Computed values

- ordered Ba2.5Ca0.5Mg2 [P4/mmm]: r2SCAN+SOC (remark: doubtful: it includes the strain energy of another functional's geometry) formation energy -0.03 eV per atom
- SbAsTe3 [Pnma], sheet, 1 layer: rVV10 formation energy 0.08 eV per atom
- Hf4S [P2/c]: HSE (remark: doubtful: it includes the strain energy of another functional's geometry) formation energy -0.64 eV per atom
- Pd5Rh [P4/mmm]: SevenNet-l3i5 (machine-learned potential) formation energy 0.02 eV per atom
- ordered Cd0.5Hg0.25Zn0.25S [Pm]: PET-OMat-S (machine-learned potential) formation energy -0.54 eV per atom
- AgNa4Cl5 [R-3m]: GGA-PBEsol formation energy -1.55 eV per atom
- Y4SiPTeSe [P2/m]: DFT-LDA (remark: doubtful: it includes the strain energy of another functional's geometry) formation energy -1.51 eV per atom
- Hg3Zn3Se2S2Te2 [Cm]: GGA-PBEsol formation energy -0.35 eV per atom